[binary-encounter-Bethe (BEB) theory on Hartree-Fock orbitals with an ωB97M-V threshold] gaseous SiMe(OEt), name: ethoxo(methyl)silicon (remark: this method missed its lab check): maximum of the total ionization cross section σ_ion(E) for electron collisions = 13.1 Å²
[hybrid DFT (HSE06)] S on the site of a dangling-bond As bonded to one As, one Ga and one In, near the Al2O3/As-terminated In0.5Ga0.5As(001) interface, in the In0.5Ga0.5As layer, 1.3 Å from its lower arsenic-terminated (001) boundary with Al2O3 (interface 2) (remark: one site in one model; shallow levels aren't counted): stable charge from the valence band maximum to the conduction band minimum of In0.5Ga0.5As = 0.00 e
[PBEsol on rescaled r²SCAN geometries] AuAl2 (space group Fm-3m), interstitial Br, under 1 bar each of HBr and H2, if no compound forms (remark: not checked against measurements; the lowest interstitial has a host atom off its site, which may take a high barrier to reach; in the undisturbed crystal it would dissolve less, bind to vacancies much more strongly and perhaps move faster): log10 of the equilibrium concentration of dissolved Br in atoms per host atom at 100 °C = -49.2, log10 of the equilibrium concentration of dissolved Br in atoms per host atom at 400 °C = -29.1, log10 of the equilibrium concentration of dissolved Br in atoms per host atom at 800 °C = -19.7
[HSE06-D3(BJ)//r²SCAN+rVV10] Ge(111) with a monolayer of H (one on each outermost Ge atom), etch step (*Ge)GeBr3 + Br2(g) → *GeBr + GeBr4(g) (Br2 breaking the last Ge-Ge back bond), simulation cell of 1.25 nm² (remark: not checked against measurements): relative energy of the separated products (separated reactants = 0) = -1.41 eV
[DFT (r2SCAN)] amorphous indium gallium zinc oxide with an atomic ratio of In:Ga:Zn = 3:2:1, Zn atom (bonded to 4 O; 3.53 Å from the defect) at an O vacancy (charge +2; the missing O was bonded to 1 In and 2 Ga; nearest metals In at 2.3 Å, Ga at 2.3 Å, Ga at 2.4 Å, In at 2.9 Å and In at 3.4 Å) (remark: such values missed their lab check; a learned potential made the glass; includes a lasting rearrangement of the glass): ⁶⁷Zn C_Q = 23.4 MHz, asymmetry ηQ of the quadrupole coupling tensor = 0.68
[ωB97X-D3(BJ)] gaseous LaCl3(CO), name: carbonyltrichlorolanthanum: net atomic charge of lanthanum in the Hirshfeld scheme = 0.83 e, Hirshfeld atomic charge of each Cl = -0.33 e, total Hirshfeld charge of the carbon monoxide ligand = 0.17 e
[HSE06 ΔSCF on r²SCAN+rVV10 geometries] Si0.5Ge0.5(100), with OH on each dimer's Si and H on its Ge, on alternate sides of the row, C atom (in CH3; bonded to 3 H, and to Si of the surface) of reacted AlMe3 (split into C2H7AlO (with OH from the slab, with no bond to the surface) and CH3 (on Si)), coverage 0.82 per nm² (remark: not checked against measurements; one random arrangement of the alloy; other products may be lower): C 1s binding energy shift relative to C bonded to 3 H and Al in gas-phase trimethylaluminum = -0.91 eV
[HSE06 on r²SCAN geometries] ZnO (space group P63mc, no. 186), nitrogen on the oxygen sublattice at a threading mixed dislocation with b = 1/3⟨11-23⟩, b = 1/3⟨11-23⟩, line direction [0001], slip plane (1-100), lowest-energy core found, one defect every 10.4 Å along the line (remark: the same calculation in r2SCAN missed its lab check in Si; the core shifts or is rebuilt, so it depends on the defects' spacing; may not be converged with the cell's size): binding energy to the dislocation (positive = attractive) at a Fermi level 0.14 eV above the VBM = 3.23 eV, binding energy to the dislocation (positive = attractive) at a Fermi level 2.45 eV above the VBM = 0.34 eV